DFT results

rock-salt RbF [Fm-3m, no. 225], +2% uniaxial strain along [110], other dimensions held / GGA-PBEsol / mean distance to the nearest neighbour: 2.804 Å / shortest distance from F to its first shell of neighbours: 2.804 Å / longest distance from F to its first shell of neighbours: 2.832 Å
C6H6IP [P2_1/m, no. 11], at 2 GPa / r2SCAN+D3(BJ) / mean electron mass: 1.03 m_e